Formula	Space group	System	Functional	Remark	Surface energy σ [J/m2]
tetragonal Ta₃Ge₂	P4/mbm	(100) surface plane, 3.4 Å thick film	optPBE-vdW	doubtful: it includes the strain energy of another functional's geometry	2.23
rhombohedral Ti₃CrN₄	R-3m	(11-20) surface plane, 4.5 Å thick film	PBEsol	-	2.98
LuCoO₃ perovskite	-	(100) surface plane, 5.4 Å thick film	PBEsol	-	1.62
cubic HoIn₃	Pm-3m	(111) surface plane, 5.3 Å thick film	BEEF-vdW	-	0.58
tetragonal Mg₂ZnN₂	I4/mmm	(100) surface plane, 7.8 Å thick film	LDA	doubtful: it includes the strain energy of another functional's geometry	1.85
tetragonal PtIn₂	I4/mcm	(101) surface plane, 8.5 Å thick film	PET-OMat-S (machine-learned potential)	-	0.61
orthorhombic CdZn₂S₃	Imm2	(100) surface plane, 5.8 Å thick film	HSE06	-	0.46
monoclinic Sr₂MgPt₂Sn₃	Cm	(010) surface plane, 6.6 Å thick film	PET-OMat-S (machine-learned potential)	-	0.78
cubic LaYAgAl	F-43m	(110) surface plane, 7.8 Å thick film	MS-PBEl	doubtful: it includes the strain energy of another functional's geometry	0.88
RhPt4	R-3m	(10-11) surface, 9.5 Å film	AM05	doubtful: it includes the strain energy of another functional's geometry	2.42
tetragonal NiAl₅	P4/mmm	(110) surface plane, 7.9 Å thick film	r2SCAN	-	1.30
orthorhombic V₅Co	Cmmm	(010) surface plane, 12.2 Å thick film	r2SCAN	-	3.14
tetragonal HfZrCN	I-4m2	(100) surface plane, 11.5 Å thick film	r²SCAN+SOC	doubtful: it includes the strain energy of another functional's geometry	1.65
cubic RuPdGa₂	Fm-3m	(110) surface plane, 4.3 Å thick film	HSE06	doubtful: it includes the strain energy of another functional's geometry	1.44
monoclinic NiVO₄	C2/m	(001) surface plane, 18.0 Å thick film	r2SCAN	-	0.45
Ga4AlN2As3	R3m	(11-20) surface, 3.7 Å film	r2SCAN	doubtful: it includes the strain energy of another functional's geometry	0.17
Mg3Y3PtPd2	P-62m	(10-10) surface, 19.0 Å film	LDA	doubtful: it includes the strain energy of another functional's geometry	1.30
tetragonal AgAlO₂	I-42d	(110) surface plane, 5.2 Å thick film	HISS	doubtful: it includes the strain energy of another functional's geometry	1.42
orthorhombic La₃AuAg₃	Imm2	(100) surface plane, 7.4 Å thick film	vdW-DF-cx	doubtful: it includes the strain energy of another functional's geometry	1.21
tetragonal Ag₃Cu₂	I4/mmm	(110) surface plane, 5.9 Å thick film	PBEsol	-	1.29
monoclinic Sr₂Sc₂O₅	C2/m	(010) surface plane, 6.2 Å thick film	r2SCAN	-	1.04
monoclinic La₂PtSn₂	C2/m	(010) surface plane, 7.0 Å thick film	r2SCAN	-	1.16
tetragonal Cu₇GaSi₂	I4/mmm	(100) surface plane, 4.0 Å thick film	PBEsol	doubtful: the cells may differ in a second way, such as a distortion that only some of them made, so their differences needn't come from the stated change	1.14
monoclinic Pd₄CuSn	C2/m	(010) surface plane, 8.6 Å thick film	LDA	doubtful: it includes the strain energy of another functional's geometry	2.03
MnCo4	I4/m	(100) surface, 8.2 Å film	HSE06	doubtful: it includes the strain energy of another functional's geometry	1.93
LaScP	I4/mmm	(100) surface, 8.3 Å film	PBEsol	-	1.12
tetragonal Ti₅NbCo₄	P4/mmm	(110) surface plane, 4.2 Å thick film	BEEF-vdW	doubtful: it includes the strain energy of another functional's geometry	1.93
hexagonal TaMo₂C	P6₃/mmc	(11-20) surface plane, 4.5 Å thick film	PET-OMat-S (machine-learned potential)	-	2.67
hexagonal LuAuSi	P-6m2	(11-20) surface plane, 6.4 Å thick film	PET-MAD-S 1.6 (machine-learned potential)	doubtful	1.50
rhombohedral ordered Mg₀.₅Hg₀.₅S	R-3m	(11-20) surface plane, 7.9 Å thick film	r2SCAN	-	0.32
Y3Pd2Al	P4/mmm	(101) surface, 9.9 Å film	PET-OMAD-S (machine-learned potential)	-	1.41
orthorhombic ordered Hf₀.₅Ti₀.₅Si₂	F222	(110) surface plane, 8.4 Å thick film	PBEsol	-	2.39